Calculated properties

Compound, System, Method, Remark, Result
Si(110) with a chemisorbed hydrogen overlayer, "band of the bend of GeH bonded to three Si (4 modes per cell) at the reacting site before the step H* + H* → H2(g) (at two top atoms that face each other across a trough (Ge-H and Ge-H)), 1.3 nm² cell", r²SCAN+rVV10, -, min. harmonic freq. in the band 571 cm⁻¹; harmonic vibrational frequency of the band's highest mode 586 cm⁻¹
"α-Al2O3(0001) (hydroxylated, bridging OH: 15.3 nm⁻²)", "band of the rock of CH3 bonded to Al (mixed with the bend of OH bonded to two Al; antisymmetric Al-C stretch of CH3 bonded to Al; the 3rd highest in wavenumber of 3 such; 7 modes per cell) at the reacting site after the step O-SiMe3* + Al2Me6 → O-Al2Me5* + SiMe4 (earlier: SiMe3(NMe2) binds at O-H and loses NMe2 as HNMe2), 1.4 nm² cell", r²SCAN+rVV10, "such values missed their lab check in r2SCAN+rVV10; the product may have lower forms; less sure, as it couples to atoms that were held", min. harmonic freq. in the band 559 cm⁻¹; harmonic vibrational frequency of the band's highest mode 657 cm⁻¹
amorphous SiO2 surface model (OH coverage = 4.1 nm⁻²), "band of the symmetric C-H stretch of CH2 bonded to C and N (2 modes per cell) at the reacting site before the step O-H* + (O)2Hf(NEtMe)2* → (O)3Hf(NEtMe)* + HNEtMe (earlier: Hf(NEtMe)4 binds at O-H and loses NEtMe as HNEtMe, then the grafted group loses NEtMe as HNEtMe to another O-H), 1.5 nm² cell", r²SCAN+rVV10, "such values missed their lab check in r2SCAN+rVV10; one small patch, and a learned potential made the glass", min. harmonic freq. in the band 2940 cm⁻¹; harmonic vibrational frequency of the band's highest mode 2973 cm⁻¹; harmonic vibrational wavenumber for light polarised along the surface normal 2951 cm⁻¹; harmonic vibrational wavenumber for polarisation in the surface plane 2960 cm⁻¹
β-Si3N4(0001) with NH2 and NH coverages of 6.0 and 6.0 nm⁻², "band of the Si-N stretch of NH2 bonded to Si (mixed with the motion of the slab's own bonds; the higher in wavenumber of 2 such; 2 modes per cell) at the reacting site before the step N-H* + N-Hf(NH2)3* → (N)2Hf(NH2)2* + NH3 (earlier: HfCl4 binds at N-H and loses Cl as HCl, then NH3 replaces the grafted group's Cl with NH2, releasing HCl (three times)), 1.5 nm² cell", r²SCAN+rVV10, "such values missed their lab check in r2SCAN+rVV10; less sure, as it couples to atoms that were held", min. harmonic freq. in the band 853 cm⁻¹; harmonic vibrational frequency of the band's highest mode 865 cm⁻¹